DFT results

Q: What does harmonic transition-state theory on optB88-vdW//rev-vdW-DF2 give for HCOOH* → HCOO* + H* on Mo(321) already carrying 3.6 × 10¹⁴ N(CH₃)₂/cm² (supercell area of 1.11 nm²) (remark: the same calculation in rev-vdW-DF2 missed its lab check on clean surfaces' barriers)?
A: The log10 of the forward rate constant in s⁻¹ (200 °C) is 8.7, the log10 of the forward rate constant in s⁻¹ (300 °C) is 9.5, the log10 of the forward rate constant in s⁻¹ (400 °C) is 10.1 and the log10 of the backward rate constant in s⁻¹ (300 °C, per site at unit coverages) is -3.6.

Q: What does harmonic transition-state theory on optB88-vdW//rev-vdW-DF2 give for the reaction BH2OC(CH3)(CHC(CH3)(O))* → BHOC(CH3)(CHC(CH3)(O))* + H* on Rh(211) (remark: the same calculation in rev-vdW-DF2 missed its lab check on barriers; a lower, chelated state may have been missed)?
A: The log10 of the forward rate constant in s⁻¹ (200 °C) is 10.8, the log10 of the forward rate constant in s⁻¹ (300 °C) is 11.3 and the log10 of the forward rate constant in s⁻¹ (400 °C) is 11.6.

Task: estimate the harmonic transition-state theory on RPBE//rev-vdW-DF2 result for CH₃CH(CH₃)OH* → CH₃CH(CH₃)O* + H* on Ru(0001) at a MeCp precoverage of 1.9 nm⁻² (supercell area of 1.59 nm²) (remark: may be too fast, as any rise to the separated fragments isn't counted; the reactant is unbound in this method, so this means little).
Answer: log10 of the forward rate constant in s⁻¹ (200 °C) 7.1, log10 of the forward rate constant in s⁻¹ (300 °C) 8.1 and log10 of the forward rate constant in s⁻¹ (400 °C) 8.8

Q: What does harmonic transition-state theory on optB88-vdW//rev-vdW-DF2 give for the reaction BF* → B* + F* on Ir(100) (remark: the same calculation in rev-vdW-DF2 missed its lab check on barriers)?
A: The log10 of the forward rate constant in s⁻¹ (200 °C) is -7.9, the log10 of the forward rate constant in s⁻¹ (300 °C) is -4.3, the log10 of the forward rate constant in s⁻¹ (400 °C) is -1.8 and the log10 of the backward rate constant in s⁻¹ (300 °C, per site at unit coverages) is 6.5.

Q: What does harmonic transition-state theory on rev-vdW-DF2 give for the surface reaction HfF₂(ads) + H(ads) → HfF(ads) + HF(ads) on Hf/N-terminated HfN(100) (remark: this method missed its lab check on barriers; freeing the products takes more than this barrier; the path's real top is probably higher; only an estimate, as no saddle converged; a reactant or product has no intact minimum)?
A: The log10 of the forward rate constant in s⁻¹ (200 °C, per site at unit coverages) is -20.1, the log10 of the forward rate constant in s⁻¹ (300 °C, per site at unit coverages) is -14.4 and the log10 of the forward rate constant in s⁻¹ (400 °C, per site at unit coverages) is -10.3.

Task: estimate the harmonic transition-state theory on optB88-vdW//rev-vdW-DF2 result for the reaction Al(CH3CH(CH2)CH3)3* → Al(CH3CH(CH2)CH3)2* + CH3CH(CH2)CH3* on Al/Ni-terminated NiAl(110) precovered with 2.4 Me-amd per nm² (1.64 nm² cell, Me-amd: N,N'-dimethylacetamidinate) (remark: the same calculation in rev-vdW-DF2 missed its lab check on clean surfaces' barriers; it may split as it lands; the layer rearranges into a higher form than its reference, and a lower one may exist; may be too fast, as any rise to the separated fragments isn't counted).
Answer: log10 of the forward rate constant in s⁻¹ (200 °C) -0.4, log10 of the forward rate constant in s⁻¹ (300 °C) 1.3 and log10 of the forward rate constant in s⁻¹ (400 °C) 2.5